{"compound": "tetragonal IrPtNi2Al4", "space_group": "I4mm", "method": "r2SCAN", "density of states within about 0.2 eV of the Fermi energy [states/eV per atom]": 0.435, "Hill shear modulus [GPa]": 64.81, "polycrystalline Young's modulus (Hill) [GPa]": 175.2, "c11 [GPa]": 312.9, "c12 [GPa]": 101.1, "c13 [GPa]": 180.9}
{"compound": "Ba2SnIn", "space_group": "Cm", "method": "HSE06", "density of states within about 0.2 eV of the Fermi energy [states/eV per atom]": 0.558, "Fermi velocity averaged over the Fermi surface [10⁵ m/s]": 4.359}
{"compound": "tetragonal Sr2Zn3Al5", "space_group": "P-4m2", "system": "(110) plane strained biaxially by +1.5%", "method": "r2SCAN", "remark": "doubtful", "density of states within about 0.2 eV of the Fermi energy [states/eV per atom]": 0.337}
{"compound": "hexagonal HfPtIn", "space_group": "P-62m", "method": "AM05", "density of states within about 0.2 eV of the Fermi energy [states/eV per atom]": 0.287}